Calculated properties

Ti4CAs3(10-10) slab (P63/mmc) by r²SCAN → work function 4.54 eV
ThNi2Si2 (P4/nmm), (100) surface, no spin by r²SCAN → work function 3.93 eV
MnAl6C4(10-10) slab (P-3m1) by r²SCAN → work function 3.75 eV
ZrCr2(101) slab (I41/amd) by r²SCAN → work function 3.15 eV
Ta3Re2B2(101) slab (Cmmm) by r²SCAN → work function 4.85 eV
MgAuZn2 (F-43m), (310) surface by r²SCAN → work function 4.13 eV
FeNiSb6(100) slab (Pn-3), treated as non-magnetic by r²SCAN → work function 4.59 eV
MnBe3(211) slab (Pm-3m) by GGA-PBEsol → work function 4.72 eV
ReAsSe(110) slab (Pmn21) by r2SCAN+rVV10 → work function 4.89 eV
Pd5Cu2In2(100) slab (Cmmm) by r²SCAN → work function 4.48 eV
W5B2C4 (P63/mmc), (10-13) surface by r²SCAN → work function 4.83 eV
Ga8Ge(031) slab (Fmmm) by r²SCAN → work function 4.18 eV